First-principles data

formula, space group, case, theory, result
GeAsSe, Pnna, +2.25% biaxial strain in the (001) plane, rev-vdW-DF2, electron band mass 0.28 m_e
Rb2SeCl6, "Fm-3m, cubic", -, HSEsol, electron band mass 0.52 m_e
ordered In0.4Ga0.6As0.4Sb0.6, "R3m, rhombohedral", (0001) in-plane biaxial strain of +1.6%, GGA-PBEsol, average volume per atom 29 Å³ per atom
ZrSn2PtSe8, "P2/m, monoclinic", -, rev-vdW-DF2, average volume per atom 25 Å³ per atom